carbon diselenide (P4₂/mnm), +1.5% shear strain between [110] and [001] by MACE-MPA-0+D3(BJ) (machine-learned potential) → energy relative to the unstrained cell 0.058 meV/atom, shear stress 0.044 GPa